We ran r2SCAN on NbAl3 (I4/mmm) (D022 structure, under a constant hydrostatic tension of 2 GPa, in tension along [100], other stresses relaxed, stress and strain counted from the hydrostatic state) (remark: past the first instability in r2SCAN) and found that its length of the most stretched Nb–Al bond at 15% tensile strain is 3.114 Å, its length of the most stretched Nb–Al bond at 15.7% tensile strain is 3.127 Å, its length of the most stretched Nb–Al bond at 16.2% tensile strain is 3.138 Å, its length of the most stretched Nb–Al bond at 16.9% tensile strain is 3.150 Å and its length of the most stretched Nb–Al bond at 17.5% tensile strain is 3.165 Å.